Simulation summary

Compound & Space group & Case & Theory & Remark & Result \\
\hline
added Ni atom in a-Y$_{2}$Si$_{2}$O$_{7}$ & - & mean over cells' lowest sites & HSE06 on r2SCAN geometries & not checked against measurements; a learned potential made the glass & (3+/2+) charge transition level above the VBM 0.58 eV; (2+/+) charge transition level above the VBM 3.27 eV; (+/−) charge transition level above the VBM 4.15 eV \\
adsorbate-free Cu(111) & - & Cu atom (in C10H14CuO4; bonded to 2 O and C, and to 3 Cu of the surface) of the adsorbed product of the step Cu(acac)2 → Cu(acac)* + acac*, coverage 1.14 per nm² & r2SCAN on r2SCAN+rVV10 geometries & the product may have lower forms & Bader atomic charge q(Cu) in the electronic ground state 0.52 e; Bader charge on core-ionised Cu, counting the hole's positive charge 0.97 e; change in adsorbate Bader electron population from the ground state to the core-hole state (overestimates electron transfer) 0.64 \\
indium zinc oxide (amorphous, 1 In per 2 Zn) & - & O atom (bonded to 1 In and 3 Zn; 3.52 Å from the defect) at an O vacancy (charge 0; the missing O was bonded to 2 In and 2 Zn; nearest metals Zn at 1.5 Å, Zn at 1.6 Å, In at 2.3 Å, In at 2.6 Å and Zn at 2.9 Å) & DFT (r2SCAN) & not checked against measurements; a learned potential made the glass; with the core hole its sign may differ & initial-state ΔBE(O 1s) vs. the O mean in the defect-free film -0.16 eV; O 1s binding energy shift in the initial-state approximation, relative to the same atom without the defect 0.06 eV \\
α-quartz SiO$_{2}$ & P3$_{2}$21 & F–C complex (F$_{O}$–C$_{O}$), net spin 1 μB at charge +2 and 0 μB at charge +1, in a metastable form at charge +1 & HISS & one charge is never the lowest (negative U); a lower electronic state was found; the pair isn't bound at some charges; one vibration describes it poorly; such values missed their lab check & Huang–Rhys S of the final charge state +2 after a vertical transition at the geometry of charge state +1 46; effective phonon energy ħΩ in charge state +2, along the +2/+1 configuration coordinate 48 meV; Huang–Rhys S of the final charge state +1 after a vertical transition at the geometry of charge state +2 59; effective phonon energy ħΩ in charge state +1, along the +2/+1 configuration coordinate 37 meV; 0 K emission peak width (FWHM) for capture of a CBM electron by the +2 charge state 0.57 eV; full width at half maximum of the emission band at 0 K for hole capture at charge +1 0.49 eV \\
amorphous InGaZnO_x (In/Ga/Zn molar ratio 1/3/6) & - & O atom (bonded to 4 Zn; 3.37 Å from the defect) at interstitial H (charge +1; as a hydroxyl; nearest metals Ga at 2.4 Å, Zn at 2.6 Å, Zn at 2.6 Å, Ga at 2.8 Å and Zn at 3.1 Å) & LAK on r2SCAN geometries & such values missed their lab check; a learned potential made the glass & electric quadrupole coupling constant C_Q of the O-17 nucleus 2.17 MHz \\
the transition state for diffusion of H into the Mo(110) surface & - & the most weakly bound atom of an adsorbed layer of 10.7 H atoms/nm² (6 per cell), with the others left on the surface, between its most stable site on the surface and that up to 2.15 Å deep & rev-vdW-DF2 & the saddle leads to a state with another adatom moved & host-lattice strain energy per cell due to all H atoms 0.42 eV \\
vacant O site in amorphous Ga–Zn oxide (Ga:Zn = 5:1) & - & 174-atom sample no. 7 & HISS + transition-state theory with r2SCAN prefactors & a learned potential made the glass; not checked against measurements & log₁₀(D / cm² s⁻¹) at 100 °C for E$_{F}$ = E$_{CBM}$, including trapping at q = 0 -40.0; log₁₀(D / cm² s⁻¹) at 200 °C for E$_{F}$ = E$_{CBM}$, including trapping at q = 0 -31.7; log₁₀(D / cm² s⁻¹) at 300 °C for E$_{F}$ = E$_{CBM}$, including trapping at q = 0 -26.3 \\
rutile SnO2 & P42/mnm & Ta on Sn's site next to Zn on Sn's site, in its lowest form at each charge & hybrid DFT (HSE06) & not checked against measurements & hydrostatic strain-induced shift in formation energy for charge state q = -1 at ΔV/V = -1.5%, with E$_{F}$ at the valence band maximum -5 meV; hydrostatic strain-induced shift in formation energy for charge state q = -1 at ΔV/V = +1.5%, with E$_{F}$ at the valence band maximum 0 meV; strain-induced shift in formation energy under -2% in-plane biaxial strain on (001), q = -1, E$_{F}$ = E$_{VBM}$ 33 meV; strain-induced shift in formation energy under +2% in-plane biaxial strain on (001), q = -1, E$_{F}$ = E$_{VBM}$ -53 meV; formation energy at -1% strain under [100] uniaxial stress relative to the unstrained crystal, charge state -1, energetically most favourable orientation, Fermi level at the valence band maximum 6 meV; formation energy at +1% strain under [100] uniaxial stress relative to the unstrained crystal, charge state -1, energetically most favourable orientation, Fermi level at the valence band maximum -2 meV \\
short-circuited metal-insulator-metal stack (metal: Mo(110), insulator: wurtzite Al$_{0.67}$Sc$_{0.33}$N(0001)) & - & 8 cation planes thick, ordered alloy with zigzag chains of the rarer cation, bcc Mo strained to fit the film, single domain, with 1/3 F added for each outermost cation at its top interface, at the top electrode & PBEsol on r2SCAN+rVV10 geometries & the same calculation in r2SCAN+rVV10 missed its lab check; an interface reacted; includes any change in the interface's bonding & electron barrier change ΔΦ$_{n}$ upon polarization switching (away from the electrode minus toward it) -0.26 eV \\
amorphous InGaZnO_x (In/Ga/Zn molar ratio 1/1/2) & - & O atom (bonded to 1 In and 2 Zn; 2.48 Å from the defect) at an O vacancy (charge +2; the missing O was bonded to 2 In and 2 Zn; nearest metals Zn at 2.3 Å, In at 2.3 Å, In at 2.4 Å, Zn at 2.9 Å and Zn at 3.2 Å) & LAK on r2SCAN geometries & such values missed their lab check; a learned potential made the glass; includes a lasting rearrangement of the glass & electric quadrupole coupling constant C_Q of the O-17 nucleus -4.06 MHz \\
cubic BN & - & vacancy–Si complex (V$_{B}$–Si$_{B}$), in its lowest form at each charge & DFT (r2SCAN) & not checked against measurements & lowest eigenvalue of the elastic dipole tensor in charge state 0 (positive for lattice expansion) 15.4 eV; intermediate eigenvalue of the elastic dipole tensor in charge state 0 (positive for lattice expansion) 17.2 eV; P$_{1}$ in the 0 charge state (elastic dipole principal values ordered P$_{1}$ ≥ P$_{2}$ ≥ P$_{3}$, positive for dilatation of the crystal) 24.1 eV \\
CO-precovered Ru(0001) (9.8 CO per nm²) with adsorbed CH$_{3}$CH$_{2}$I & - & 1.02 nm² cell & rev-vdW-DF2 & - & net Bader charge of the adsorbate 0.45 e; ΔΦ (after minus before adsorption) -1.07 eV; harmonic ν$_{max}$ of the adsorbate 3096 cm-1 \\
Zn$_{2}$SnO$_{4}$ (P$_{4122}$) with Sb/(Sb+Sn) = 6.25% (7.7×10²⁰ cm⁻³) & - & periodic array of neutral dopants, at the undoped r2SCAN lattice, no spin-orbit coupling & DFT (r2SCAN) & not checked against measurements & Fermi energy measured from the bottom of the conduction band in the dopant-free host with as many added electrons and a uniform neutralizing background 0.969 eV \\
indium gallium oxide (amorphous, 2 In per 1 Ga) & - & O atom (bonded to 2 In and 1 Ga; 2.45 Å from the defect) (the lower in coupling of 2 such) at interstitial H (charge -1; as H on metal; nearest metals Ga at 1.6 Å, In at 2.1 Å, Ga at 3.0 Å, Ga at 3.1 Å and Ga at 3.4 Å) & LAK on r2SCAN geometries & such values missed their lab check; a learned potential made the glass; usually not the lowest form at this charge & electric quadrupole coupling constant C_Q of the O-17 nucleus 4.54 MHz \\
gaseous W(PH3) & - & name: (phosphine)tungsten & binary-encounter-Bethe (BEB) theory on G0W0 levels//ωB97X-D3(BJ) & not checked against measurements; a ground state's spin is unsure & Maxwellian electron-impact ionization rate coefficient at T$_{e}$ = 2 eV 4.2e-15 m³/s; Maxwellian electron-impact ionization rate coefficient at T$_{e}$ = 3 eV 1.6e-14 m³/s; Maxwellian electron-impact ionization rate coefficient at T$_{e}$ = 5 eV 5.4e-14 m³/s; Maxwellian electron-impact ionization rate coefficient at T$_{e}$ = 10 eV 1.7e-13 m³/s \\
hydroxylated monoclinic ZrO$_{2}$($\bar{1}$11) surface (4.5 bridging OH/nm²) & - & C atom (bonded to 3 H and Ga; C-Ga 1.98 Å) of intact adsorbed GaMe3, coverage 0.75 per nm² & HSE06 ΔSCF on r2SCAN+rVV10 geometries & its lab check passed, but had no case like this; a bond of the surface opens & C 1s BE (vs. E$_{vac}$ of the adsorbate-free surface, one-point calibration to experiment) 287.87 eV \\
reaction Co(CH3C(O)CC(CH3)O)(acac)2* → Co(acac)2* + CH3C(O)CC(CH3)O* on Co/Si-terminated CoSi2(110) & - & acac: acetylacetonate & harmonic transition-state theory on optB88-vdW//rev-vdW-DF2 & the same calculation in rev-vdW-DF2 missed its lab check on barriers; the surface itself rearranges; the barrier may be too low, as DFT didn't follow the whole path; the saddle is mainly another motion than the bond's breaking & log10 of the site-normalized backward rate constant in s⁻¹ at unit coverages, 300 °C 4.2 \\
C(100)-(2×1) diamond surface bearing two H per surface dimer, one on each atom & - & etch step (*C)2(*CH)CH + HF(g) + HF(g) → (*C)2(*CH)CF + HF(g) + H2(g) (HF replacing H, with a second HF as the proton's relay), 1.01 nm² cell & rev-vdW-DF2//r2SCAN+rVV10 & r2SCAN+rVV10 missed its lab check on barriers; the saddle may be that of another motion & E$_{a}$ (from the adsorbed state) 3.00 eV; energy of the transition state with respect to the infinitely separated reactants 2.54 eV; activation energy of the reverse reaction starting from the adsorbed products 2.31 eV \\
AsH$_{3}$ on the bare GaN(10$\bar{1}$0) surface & - & coverage 1.01 per nm², intact & r2SCAN+rVV10 & not checked against measurements & electronic adsorption energy ΔE$_{ads}$, exothermic negative -0.88 eV \\
near-interface regular Si–O bond, a-Y$_{2}$O$_{3}$ on a-SiO$_{2}$ & - & 0.7 Å into the amorphous SiO2 from interface 1, total charge 0, reaction: among the atoms of Si-O + a free H atom, a step that breaks Y-O, Y-O and Si-O and forms Y-O, Y-O, Y-O and O-H & LC-ωPBE + transition-state theory with a kT/h prefactor & one path at one site in one model; a more direct path may be much lower; an end point may not be fully relaxed; may include a change elsewhere in the stack; not checked against measurements & decadic logarithm of the forward rate constant in 1/s, corrected for zero-point energy, at 125 °C -5.7; decadic logarithm of the forward rate constant in 1/s, corrected for zero-point energy, at 400 °C 2.2; log10 k$_{r}$ (s⁻¹, ZPE-corrected, T = 125 °C) -9.5; log10 k$_{r}$ (s⁻¹, ZPE-corrected, T = 400 °C) -0.1 \\
ScAl7N8 & Cm & vanadium (V, which isn't a vacancy) on Al's site, an ordered alloy, on the 2a site with 4 N neighbours at a mean 1.91 Å & hybrid DFT (HSE06) & - & d$_{min}$(V–N), q = -1 2.00 Å; V dopant offset from the lattice site at q = -1 0.12 Å; d$_{min}$(V–N), q = -2 2.11 Å; V dopant offset from the lattice site at q = -2 0.15 Å \\
near-interface V_Al, Si$_{3}$N$_{4}$ on the polar faces of Al$_{0.25}$Ga$_{0.75}$N & - & 1.4 Å into the Al0.25Ga0.75N from interface 2, the N face, (000-1), of Al0.25Ga0.75N against Si3N4, at a site bonded to 4 N & DFT (r2SCAN) & one site in one model; includes a wider rearrangement of the stack; the same calculation in HSE06 missed its lab check & +3/+1 trap level above the Al$_{0.25}$Ga$_{0.75}$N valence band edge 0.69 eV; +1/-1 trap level above the Al$_{0.25}$Ga$_{0.75}$N valence band edge 1.31 eV \\
monoclinic HfO$_{2}$ & P2$_{1}$/c & Y–Si complex (Y$_{Hf}$–Si$_{Hf}$), charge 0, spin 1/2, about C1 symmetry, nucleus: Y with 7 O at 2.14 to 2.77 Å, part of the defect, 4.58 Å from the atom with the most spin & PBEsol on HSE06 geometries & a lower, rearranged state exists & integrated spin magnetization in the atom's Voronoi volume 0.005 electrons \\
wurtzite ZnO with Co on 4.17% of the cation sites & - & stress-free, one quasi-random Zn46Co2O48 cell & hybrid DFT (HSE06) & not checked against measurements & c-axis longitudinal acoustic velocity with piezoelectric stiffening 6.45 km/s \\
MgO & Fm$\bar{3}$m & Ti–Na complex (Ti$_{Mg}$–Na$_{Mg}$), in its lowest form at each charge & hybrid DFT (HSE06) & the supercell may bias an open shell's anisotropy; not checked against measurements & hydrostatic strain-induced shift in formation energy for charge state q = -1 at ΔV/V = -1.5%, with E$_{F}$ at the valence band maximum 143 meV; hydrostatic strain-induced shift in formation energy for charge state q = -1 at ΔV/V = +1.5%, with E$_{F}$ at the valence band maximum -140 meV; formation energy relative to the unstrained crystal at -2% biaxial strain in the (001) plane, most stable orientation, defect charge -1, Fermi energy at the valence band edge 180 meV; formation energy relative to the unstrained crystal at +2% biaxial strain in the (001) plane, most stable orientation, defect charge -1, Fermi energy at the valence band edge -288 meV; formation energy at -1% strain under [110] uniaxial stress relative to the unstrained crystal, charge state -1, energetically most favourable orientation, Fermi level at the valence band maximum 15 meV; formation energy at +1% strain under [110] uniaxial stress relative to the unstrained crystal, charge state -1, energetically most favourable orientation, Fermi level at the valence band maximum -113 meV \\
ZrSi2 & Cmcm & free-standing 1.32 nm diameter [001] nanowire, 30 atoms per repeat, as Zr10Si20, 300 K, current along the wire & PBEsol + non-self-consistent spin-orbit coupling on rescaled r2SCAN geometries & not checked against measurements & G$_{ball}$ 4.83 G₀; conductance per unit cross-section in the ballistic limit 0.278 ×10¹⁵ S/m²; (G$_{bal}$/A)/(G$_{bal}$/A)_bulk 0.736; electrical conductivity normalized to the bulk value for the same constant relaxation time 0.432 \\
Mg-doped tetragonal (P42/nmc) Hf$_{0.5}$Zr$_{0.5}$O$_{2}$ with Mg on 6.25% of cation sites and compensating vacancies on 3.12% of O sites & - & clamped to the polar phase's (111) plane at -2% biaxial strain, in its own lowest orientation, one quasi-random Hf15Zr15Mg2O62 cell & HSE06 on r2SCAN+rVV10 geometries & not checked against measurements; the tetragonal cell is distorted, and is tetragonal only on average & calculated band gap (counting any defect levels) 5.73 eV \\
silicon-rich hydrogenated amorphous silicon nitride (SiN:H) with 13% H (modelled as Si52N56H16) & - & one He atom, at one cell's lowest site, centred 2.74 Å from the nearest atom of the undisturbed glass, closest contact He to H 2.75 Å, at rest & r2SCAN+rVV10 & the glass is a bond-switching model & Bader charge on He -0.02 e; maximum displacement d$_{max}$ of any glass atom 0.01 Å; ΔE$_{strain}$ of the amorphous host 0.00 eV \\
clean (110) surface of GaAs & - & Cl atom (bonded to As of the surface) of reacted Cl2 (split into Cl (on As) and Cl (on Ga)), coverage 0.74 per nm² & r2SCAN+rVV10 & other products may be lower & adsorbate–surface Cl–As bond length 2.21 Å; height above the topmost non-hydrogen atom of the adsorbate-free surface 1.2 Å \\
indium gallium oxide (amorphous, 1 In per 5 Ga) & - & Ga atom (neighbours O at 1.93, 1.93, 1.95, 1.97 and 2.25 Å; H at 1.89 Å; nearest metal Ga at 2.97 Å; 1.89 Å from the defect) at interstitial H (charge -1; as H on metal; nearest metals Ga at 1.9 Å, In at 1.9 Å, Ga at 3.0 Å, Ga at 3.2 Å and Ga at 3.5 Å) & HSE06 on r2SCAN geometries & such values missed their lab check; a learned potential made the glass; usually not the lowest form at this charge & ⁷¹Ga quadrupole coupling C_Q (eQV_zz/h) -11.1 MHz; asymmetry parameter of the nuclear quadrupole interaction 0.12 \\
Nb & Im$\bar{3}$m & Pd solute substituting for Nb at the edge dislocation with Burgers vector 1/2⟨111⟩, Burgers vector 1/2⟨111⟩, line along ⟨112⟩, glide plane (110), one defect per 8.0 Å of line & r2SCAN on PBEsol geometries & this method missed its lab check in other metals & defect–dislocation interaction energy, with attraction counted as positive 0.17 eV \\
HfZrO4 & Pc & Mg on Hf's site next to Ta on Hf's site, polar orthorhombic phase, Hf and Zr in alternate (001) planes, charge 0, spin 1/2, about C1 symmetry, nucleus: O with 1 Mg at 2.10 Å, 1 Hf at 2.27 Å and 1 Zr at 2.28 Å, with the most spin & PBEsol on HSE06 geometries & - & ¹⁷O Fermi contact term -26.7 MHz; anisotropic ¹⁷O hyperfine coupling constant b (A∥ = a + 2b) -94.8 MHz; C$_{Q}$(¹⁷O) -10.2 MHz; integrated spin magnetization in the atom's Voronoi volume 0.648 electrons \\